Simulation summary

With r2SCAN, we obtain for BaSrCu₂Si₂ in P3̄m1 a D_calc of 4.739 g/cm^3, an average nearest-neighbor distance of 2.721 Å, a unit cell dimension a of 4.134 Å, a lattice parameter c of 9.664 Å and an average Sr-site bond length (12 nearest neighbors) of 3.323 Å.
Calculations on ScMoV4 in F-43m with PET-OMat-S (machine-learned potential) yield a ΔHf of 0.11 eV/atom.
Calculations on Pt₃S₂SeOTe₂ in Cm with PBEsol yield a cell volume per atom of 19.4 Å^3/atom.
With LDA, we obtain for NiNbAl2 in P4/mmm a ΔHf of -0.43 eV/atom.
Calculations on K₂AuF in R3̄m (on the lattice of Rb2AuF) with HSE06 yield a calculated energy band gap of 2.10 eV.
Calculations on SrPt₂Zn₃ in P6/mmm with HSE06 yield a C33 of 198.8 GPa, a C44 of 44.58 GPa, a Poisson's ratio from the Hill-averaged bulk and shear moduli of 0.308, a polycrystalline longitudinal sound velocity of 3.907 km s⁻¹, a vt (polycrystal) of 2.056 km s⁻¹ and a Debye temperature (elastic) of 257.8 K.
With HSE12s, we obtain for Ta₂NbWCu₂ in Cmmm (on the lattice of Ta2NbWRu2) a near-Fermi-level density of states (DOS, window half-width ≈ 0.2 eV) of 0.458 states/eV per atom.
With rev-vdW-DF2, we obtain for Pd₂Se₂IBr₃ in Pm a cell volume per atom of 26.1 Å^3/atom.
With HSE06, we obtain for Ti₄InN₂S in P6̄m2 a calculated energy band gap of 0.00 eV.
With HSE06, we obtain for SrAu₂GaSn in Imm2 (remark: without LO-TO splitting) a highest optical phonon frequency at Γ of 208 cm-1.
With r2SCAN, we obtain for LaYV₂O₈ in I4̄ (-2% biaxial strain in the (100) plane) (remark: without LO-TO splitting) a highest optical phonon frequency at Γ of 860 cm-1.
With r2SCAN, we obtain for Pb₃Ge₅ in Pmm2 (on the lattice of Sn3Ge5) (remark: without LO-TO splitting) a highest optical phonon frequency at Γ of 271 cm-1.
Calculations on SnSi₃ in P3̄m1 (+3% uniaxial strain along [0001]) with MS0 yield a calculated Eg^dir of 0.893 eV.
With r2SCAN, we obtain for BaCuBiTe₃ in P2₁/m a me* of 0.24 m0.
Calculations on LiHg₂AlSe₄ in I4̄ (+3% biaxial strain in the (110) plane, other dimensions held) with PBEsol (remark: doubtful) yield a one-third of the trace of the high-frequency dielectric tensor of 8.149 and a static refractive index n(0) averaged over directions of 2.855.
Calculations on Pb4S3Se in P4/mmm with MGGAC yield a calculated Eg^dir of 0.658 eV.